Computed values

* alpha-AlF3 (R-3c, No. 167), substitutional Er impurity at the Al site: HSE06 (remark: this charge state isn't settled) dNN(Er–F) at q = 0 2.10 Å, off-center displacement of Er (charge state 0) 0.00 Å